## trigonal RbY(SO4)2 (P-3)
r²SCAN results
in-plane (ab) hole effective mass: 8.1 m0
hole effective mass along [001]: 20 m0

## tolovkite (IrSbS) (P213)
r²SCAN results
theoretical lowest direct bandgap: 1.86 eV
theoretical Eg (with SOC): 1.59 eV